DFT results

Ga1 In1 O4 Zn1 (P2/m), fluorine-fluorine pair (F_{i}–F_{i}), atomically ordered alloy
functional: HSE
net spin moment (charge 0): 0 μB
net spin moment (charge -2): 0 μB

(1 0 0)-oriented Ba5 N6 Ti2 surface (P-1), Ba-terminated, with Ba beneath
functional: r²SCAN
empty surface states below conduction bottom: 0.82 eV
tensile surface stress averaged over directions: 1.3 N/m

(1 0 0)-oriented Ba4 Hf1 O12 Ti3 surface (I4mm), HfTi3O8-terminated, with Ba4O4 beneath, from the bulk band edges
functional: HSE
ionization energy: 7.2 eV

NiAs-type NbS (P63/mmc), (0001) surface, ending in half a plane of S over Nb
functional: r²SCAN
surface energy: 1.2 J/m2